DFT results

- (110)-oriented HfNbMnCo surface in F$\bar{4}$3m, 6.5 Å thick: DFT (r2SCAN) work function 4.25 eV
- Ti3Au4Al in I4/mmm, (100) surface, 11.0 Å film: DFT (r2SCAN) (remark: doubtful) work function 4.18 eV
- (100)-oriented Zr$_4$N$_5$ surface in I4/m, 3.6 Å thick: MS0 (remark: doubtful) work function 2.07 eV
- Sr2CaAu2 in P4/mbm, (100) surface, 12.1 Å film: MS-PBEl work function 2.54 eV
- (0001)-oriented CuAl$_4$ surface in R$\bar{3}$m, 11.1 Å thick: hybrid DFT (HSE06) work function 3.95 eV
- Ir2CoPt in P4mm, (110) surface, 7.6 Å film: DFT-PBEsol work function 5.47 eV
- Ag3Al, (11-20) film, about 9 Å thick: HSE12s (remark: doubtful) work function 4.20 eV
- (101)-oriented Au$_8$Al surface in I4/mmm, 14.4 Å thick: hybrid DFT (HSE06) work function 4.87 eV
- (100)-oriented CoNi$_3$Cu$_2$ surface in Pmn2$_1$, 3.7 Å thick: hybrid DFT (HSE06) (remark: doubtful) work function 4.28 eV
- MgHfZrAg in P4mm, (110) surface, 4.5 Å film: DFT (LDA) work function 3.86 eV
- (110)-oriented MgNb$_2$Ir$_3$ surface in P4/mmm, 6.2 Å thick: HSE03 work function 4.40 eV
- Ba$_2$PtAuAl$_4$, (010) slab, film thickness ~8 Å, plane indexed on the ordered lattice, Sn replacing the outermost Al atoms: DFT (r2SCAN) work function 3.72 eV
- (001)-oriented BaIrIn$_2$ surface in Cmcm, 4.0 Å thick: hybrid DFT (HSE06) work function 3.19 eV
- (11$\bar{2}$0)-oriented HfZrTi$_2$N$_4$ surface in R$\bar{3}$m, 6.2 Å thick: BLYP work function 2.44 eV
- LaCu2P2 in P-3m1, (10-11) surface, 12.1 Å film: r2SCAN+rVV10 work function 4.08 eV
- EuIn$_4$, (110) slab, with a thickness of about 9 Å: HISS work function 3.71 eV
- NbWMo in I4mm, (100) surface, 11.1 Å film: hybrid DFT (HSE06) work function 4.03 eV
- MnFeAl$_2$, (110) slab, ≈8 Å thick, Al → Ti substitution at the outermost Al sites: DFT-PBEsol work function 4.87 eV
- (100)-oriented LuZnSn$_2$ surface in P4/nmm, 4.3 Å thick: DFT (LDA) work function 4.29 eV
- LaZn$_2$In, (001) slab, film thickness ~8 Å, plane indexed on the ordered lattice, Cd replacing the outermost In atoms: vdW-DF2 work function 3.41 eV
- (110)-oriented Ta$_4$Ir$_5$Zn surface in P4/mmm, 8.1 Å thick: r2SCAN+rVV10 work function 4.68 eV
- NbMoSe$_4$, neutral Mo vacancy (VMo) in a sheet, 36-atom supercell: hybrid DFT (HSE06) work function 5.68 eV
- (010)-oriented SrAuIn surface in Pnma, 9.5 Å thick: DFT-PBEsol work function 3.36 eV
- (110)-oriented Ni$_4$Si surface in I4/m, 3.8 Å thick: HSEsol work function 4.87 eV
- WMo in Fd-3m, (111) surface, 10.9 Å film: DFT (r2SCAN) work function 4.15 eV
- (101)-oriented La$_2$BiTe surface in I4$_1$/amd, 11.6 Å thick: optPBE-vdW work function 3.47 eV
- (110)-oriented C1b MnRhSb surface, 8.5 Å thick: hybrid DFT (HSE06) work function 4.39 eV
- Y$_2$Ni$_2$Sn, (010) slab, ≈11 Å thick, Ni → Au substitution at the outermost Ni sites: hybrid DFT (HSE06) work function 4.08 eV
- (110)-oriented V$_3$Mo surface in Fm$\bar{3}$m, 8.5 Å thick: MGGAC work function 4.88 eV
- (10$\bar{1}$0)-oriented MoCr$_2$ surface in P6$_3$/mmc, 12.4 Å thick: TM work function 4.51 eV
- (110)-oriented CrRh surface in P4/mmm, 9.2 Å thick: HISS work function 4.42 eV
- (010)-oriented LaCoC surface in P2$_1$/c, 9.4 Å thick: hybrid DFT (HSE06) work function 2.54 eV